DFT results

Calculations on the (131) surface of CeMg2Rh (Cmcm) with r2SCAN yield an E$_{vac}$ − E$_F$ of 3.2 eV.
Calculations on Pd$_3$In$_7$ (Im-3m, #229) with r2SCAN yield a net magnetization of 0.0 μB/atom.
With r2SCAN, we obtain for zirconium silver nitride (Zr3AgN) (Pm-3m) a density ρ of 7.37 g cm⁻³, a formation energy ΔE$_{cp}$ relative to the most competing phases of 55 meV/atom, an E$_{coh}$ of 5.78 eV atom⁻¹ and a density of states at the Fermi energy of 0.51 per eV per atom.
With r2SCAN, we obtain for RhIr$_7$ (Fm-3m, #225) a volume per atom of 14 Å3/atom.
Calculations on MgCd$_3$S$_4$ (P-43m, #215) with r2SCAN yield a density ρ of 4.13 g cm⁻³, a formation energy ΔE$_{cp}$ relative to the most competing phases of 10 meV/atom and an E$_{coh}$ of 3.10 eV atom⁻¹.
With r²SCAN+rVV10, we obtain for SrAg$_2$BiSb (P4/nmm, #129) a density ρ of 7.87 g cm⁻³, a formation energy ΔE$_{cp}$ relative to the most competing phases of 55 meV/atom, an E$_{coh}$ of 3.19 eV atom⁻¹ and a density of states at the Fermi energy of 0.24 per eV per atom.
Calculations on W10O29 (P2/m) with r²SCAN+U+rVV10 (remark: the magnetic order is undecided) yield a net magnetization of 0.0 μB/atom.
Calculations on VPd$_2$ (Immm, #71) with r2SCAN yield a largest atomic magnetic moment of 1.56 μ_B, a μ$_{0M}$ of 0.00 T, an abs(P(E$_F$)) of 0.00 % and a magnetic energy difference ΔE = E$_{other}$ − E$_{FM}$ (lowest-energy other order) of -119 meV per magnetic atom.
Calculations on YMgAg (P-62m) with r2SCAN yield a density ρ of 5.21 g cm⁻³, a formation energy ΔE$_{cp}$ relative to the most competing phases of -23 meV/atom, an E$_{coh}$ of 3.19 eV atom⁻¹ and a density of states at the Fermi energy of 0.81 per eV per atom.
With r2SCAN, we obtain for the (100) facet of SrMg$_4$In$_8$ (I4/mmm, #139) (remark: on the SrIn4 side of (100), next to In and Sr) a r²SCAN barrier height ΔE‡ for dissociating adsorbed H$_2$ of 1.02 eV, a r2SCAN H$_2$(g) dissociative chemisorption barrier of 0.931 eV, a r²SCAN co-adsorption energy of adjacent H$_2$ fragments of 0.74 eV and an E$_{TS}$(H$_2$ dissociation, r²SCAN) of 0.93 eV.
With r2SCAN, we obtain for MgTiN$_2$ (R-3m, #166) a net magnetization of 0.0 μB/atom.
With r2SCAN, we obtain for Nb$_{15}$SnC$_8$ (Cm, #8) a K$_0$ of 217 GPa.
With r2SCAN, we obtain for LiRh$_2$Ge (Fm-3m, #225) a shear modulus of elasticity of 101 GPa and a modulus of elasticity in tension of 257 GPa.
Calculations on Pb$_{16}$CoAlO$_{32}$ (P2, #3) (spin-paired calculation) with r2SCAN yield a computed VBM–CBM gap of 0.0 eV.
Calculations on the (101) surface of CaPbTe2 (I41/amd) with r²SCAN+rVV10 yield a surface formation energy of 0.5 J/m².
With r2SCAN, we obtain for Mn$_2$Co$_3$Si (Cmmm, #65) a density ρ of 7.81 g cm⁻³, a formation energy ΔE$_{cp}$ relative to the most competing phases of 58 meV/atom, an E$_{coh}$ of 4.55 eV atom⁻¹ and a density of states at the Fermi energy of 0.41 per eV per atom.